Simulation summary

H interstitial defect in amorphous InGaZnO4, cooling rate = 270 K/ps, 168-atom sample no. 4 / r²SCAN (remark: a learned potential made the glass; the activation energy is too high, to judge by measurements) / activation energy for long-range migration out of the deepest trap site, charge +1 1.38 eV
hydrogen interstitial (H_i) in amorphous In-Zn oxide with In:Zn = 1:1, 162-atom sample no. 4 / HSE06 (remark: a learned potential made the glass; the activation energy is too high, to judge by measurements; corrected for the glass's own relaxation) / activation energy for long-range migration out of the deepest trap site, charge +1 1.49 eV
O-site vacancy in amorphous quaternary In–Ga–Zn–O, In:Ga:Zn = 4:2:3, mean over samples / HISS (remark: a learned potential made the glass; not checked against measurements) / activation energy for long-range migration out of the deepest trap site, charge +2 1.63 eV
hydrogen interstitial (H_i) in amorphous In-Zn oxide with In:Zn = 2:1, 168-atom sample no. 1 / HISS (remark: a learned potential made the glass; the activation energy is too high, to judge by measurements) / activation energy for long-range migration out of the deepest trap site, charge +1 1.47 eV
H_i in a-In-Ga-Zn-O (In:Ga:Zn = 1:3:2), 168-atom sample no. 6 / HSE06 (remark: a learned potential made the glass; the activation energy is too high, to judge by measurements) / activation energy for long-range migration out of the deepest trap site, charge +1 1.23 eV
O-site vacancy in amorphous quaternary In–Ga–Zn–O, In:Ga:Zn = 3:2:1, 174-atom sample no. 5 / DD-PBE0 (remark: a learned potential made the glass; not checked against measurements) / activation energy for long-range migration out of the deepest trap site, charge +2 1.29 eV
O-site vacancy in amorphous quaternary In–Ga–Zn–O, In:Ga:Zn = 2:1:2, mean over samples / r²SCAN (remark: a learned potential made the glass; not checked against measurements) / activation energy for long-range migration out of the deepest trap site, charge +2 1.38 eV
H_i in a-In-Ga-Zn-O (In:Ga:Zn = 1:4:1), 174-atom sample no. 1 / HISS (remark: a learned potential made the glass; the activation energy is too high, to judge by measurements) / activation energy for long-range migration out of the deepest trap site, charge +1 1.55 eV
O-site vacancy in amorphous quaternary In–Ga–Zn–O, In:Ga:Zn = 2:1:1, 171-atom sample no. 4 / r²SCAN (remark: a learned potential made the glass; not checked against measurements; corrected for the glass's own relaxation) / activation energy for long-range migration out of the deepest trap site, charge +2 1.10 eV
oxygen vacancy in amorphous Ga–Zn–O (Ga:Zn = 2:1), 168-atom sample no. 1 / HISS (remark: a learned potential made the glass; not checked against measurements) / activation energy for long-range migration out of the deepest trap site, charge +2 2.35 eV
oxygen vacancy in amorphous In–Ga–O (In:Ga = 1:1), 180-atom sample no. 6 / r²SCAN (remark: a learned potential made the glass; not checked against measurements) / activation energy for long-range migration out of the deepest trap site, charge +2 1.29 eV
hydrogen interstitial (H_i) in amorphous Ga-Zn oxide with Ga:Zn = 1:5, 150-atom sample no. 5 / HSE06 (relaxed in HSE06) (remark: a learned potential made the glass; the activation energy is too high, to judge by measurements) / activation energy for long-range migration out of the deepest trap site, charge +1 1.35 eV
H_i in a-In-Ga-Zn-O (In:Ga:Zn = 2:3:1), 174-atom sample no. 7 / HSE06 (remark: a learned potential made the glass; the activation energy is too high, to judge by measurements) / activation energy for long-range migration out of the deepest trap site, charge +1 1.44 eV
an O vacancy in amorphous In-Ga oxide (In:Ga = 1:2), 180-atom sample no. 3 / HISS (remark: a learned potential made the glass; not checked against measurements; the highest saddle's energy is only estimated) / activation energy for long-range migration out of the deepest trap site, charge +2 1.10 eV
hydrogen interstitial (H_i) in amorphous In-Ga oxide with In:Ga = 2:1, 180-atom sample no. 1 / HSE06 (remark: a learned potential made the glass; the activation energy is too high, to judge by measurements) / activation energy for long-range migration out of the deepest trap site, charge +1 1.33 eV
interstitial H in amorphous In-Ga-Zn oxide (In:Ga:Zn = 4:1:1), 174-atom sample no. 7 / DD-PBE0 (remark: a learned potential made the glass; the activation energy is too high, to judge by measurements; corrected for the glass's own relaxation) / activation energy for long-range migration out of the deepest trap site, charge +1 1.15 eV